| Compound | Case | Method | Remark | Result |
|---|---|---|---|---|
| gas-phase reaction Ge(OEt)4 + NH3 → Ge(NH2)(OEt)3 + EtOH | - | CCSD(T)//PBE0-D3(BJ) | not checked against measurements; the barrier from the reactants' complex may be much higher | enthalpy of activation at 298 K (one step, relative to separated reactants) 77.5 kJ/mol |
| the reaction AlH2(Me-amd)* → AlH(Me-amd)* + H* on Cu(111) | Me-amd: N,N'-dimethylacetamidinate | optB88-vdW//rev-vdW-DF2 | the same calculation in rev-vdW-DF2 missed its lab check; no saddle, as the path falls straight to the products; a reactant or product has no intact minimum | apparent barrier along the proposed path, referenced to the gas-phase reactant -1.54 eV |
| protonolysis reaction ZrF4(g) + HCl(g) → ZrClF3(g) + HF(g) | - | PBE0-D3(BJ)//ωB97X-D3(BJ) | the same calculation in ωB97M-V missed its lab check on transition metals' reaction enthalpies | ΔH_rxn at 298 K 19.5 kJ/mol |
| surface reaction AlHF_ads → AlH_ads + F_ads on NiAl(110), Al/Ni termination | - | rev-vdW-DF2 | this method missed its lab check; the top lies below the separated reactants or products | E_a from the adsorbed reactant 0.78 eV |
| gaseous GaMe(NCO)⁻ | singlet, anion of: (isocyanato)(methyl)gallium | ωB97X-D3(BJ) | - | ZPVE 1.268 eV; lowest harmonic vibrational frequency 51 cm⁻¹; highest ν_harm 3087 cm⁻¹ |
| A-type lanthana | N_O-V_La complex, charge +1, spin 1/2, on the O site with 4 La at a mean 2.39 Å, about C1 symmetry, nucleus: La with 6 O at 2.34 to 2.56 Å and 1 N at 3.26 Å, 3.26 Å from the atom with the most spin | PBEsol on HSE06 geometries | - | spin density integrated over the atom's Voronoi cell 0.006 electrons |
| isolated neutral Co–Ba diatomic system | most stable electronic state found, E = 0 for the dissociated atoms | scalar-relativistic PBE0 | not checked against measurements | interatomic potential energy U(r) at r = 1.3 Å 32.25 eV; interatomic potential energy U(r) at r = 1.4 Å 19.22 eV; interatomic potential energy U(r) at r = 1.5 Å 11.06 eV; interatomic potential energy U(r) at r = 1.6 Å 6.036 eV; interatomic potential energy U(r) at r = 1.8 Å 1.432 eV; interatomic potential energy U(r) at r = 2 Å -0.044 eV |
| the reaction Al(C2H5)Cl2* → Al(C2H5)Cl* + Cl* on Al/Ir-terminated IrAl(110) | - | rev-vdW-DF2 | this method missed its lab check | E_a from the adsorbed reactant 0.31 eV; transition-state energy referenced to the vapor-phase reactant -1.73 eV |